At the vdW-DF-C09 level, CuAuCdGeS3Te [P1] (remark: doubtful: it includes the strain energy of another functional's geometry) shows an energy of mixing from Cu2CdGeS3Te and Au2CdGeS3Te in the Cm structure of -0.917 meV/atom.